DFT results

When W2Nb2S7Se (P3m1) is calculated with GFN1-xTB (tight binding) (remark: doubtful: it relaxed to a cell whose proportions differ from the given one's by over 8%), the D(E) averaged from about 0.4 eV below to about 0.4 eV above EF is 0.558 states/eV per atom.
When B2Al5As4Bi3 (R3m) (1 GPa) is calculated with r²SCAN, the D(E) averaged from about 0.4 eV below to about 0.4 eV above EF is 0.107 states/eV per atom.
We ran r2SCAN+SOC on SnSb (Pmna) and found that its D(E) averaged from about 0.4 eV below to about 0.4 eV above EF is 0.459 states/eV per atom.
We ran HSE12 on Cu3Ni6Ru4Co2 (C2/m) (ε_[010] = -0.75%, uniaxial) and found that its D(E) averaged from about 0.4 eV below to about 0.4 eV above EF is 0.351 states/eV per atom, its spin polarization around the Fermi energy is 3.45 % and its largest on-site spin moment is 2.421 μB.
When ZrAuAl (Pnma) is calculated with r²SCAN, the D(E) averaged from about 0.4 eV below to about 0.4 eV above EF is 0.640 states/eV per atom.
We ran LDA on Y3As2Bi (P-3m1) (P3m1 configuration, 33% heteroatomic pairs) (remark: doubtful: a label or description may not fit the structure that was computed) and found that its D(E) averaged from about 0.4 eV below to about 0.4 eV above EF is 0.201 states/eV per atom.
We ran r²SCAN on Ni6Pt5PdRu2Mn2 (Fmm2) and found that its D(E) averaged from about 0.4 eV below to about 0.4 eV above EF is 0.677 states/eV per atom, its spin polarization around the Fermi energy is -20.77 % and its largest on-site spin moment is 4.008 μB.
We ran r²SCAN on Sn3Hg3S2Te4 (P4mm) (at the lattice parameters of Pb3Sn3S2Te4) and found that its D(E) averaged from about 0.4 eV below to about 0.4 eV above EF is 0.377 states/eV per atom.
When NiPdPtFe (Pmm2) (biaxial ε∥ = -1.2%, (100) plane) is calculated with GGA-PBEsol, the D(E) averaged from about 0.4 eV below to about 0.4 eV above EF is 0.940 states/eV per atom, the spin polarization around the Fermi energy is -56.29 %, the largest on-site spin moment is 3.195 μB, the strain energy per atom is 3.753 meV/atom and the average in-plane stress (tensile positive) is -3.613 GPa.
When Mo2V4MnTi (Pmmn) (biaxial ε∥ = -2.4%, (001) plane) is calculated with r²SCAN, the D(E) averaged from about 0.4 eV below to about 0.4 eV above EF is 1.029 states/eV per atom, the strain energy per atom is 13.73 meV/atom and the average in-plane stress (tensile positive) is -6.175 GPa.
When Sc2AsSb (P4/mmm) (P2/m order with 67% unlike pairs) is calculated with GGA-PBEsol, the D(E) averaged from about 0.4 eV below to about 0.4 eV above EF is 0.174 states/eV per atom and the energy difference ΔE with respect to the R-3m ordered configuration is 50.42 meV/atom.
We ran r²SCAN on ordered V3Te0.5Se0.5 (P-3) and found that its D(E) averaged from about 0.4 eV below to about 0.4 eV above EF is 0.604 states/eV per atom and its energy difference ΔE with respect to the Pm-3 ordered configuration is -11.74 meV/atom.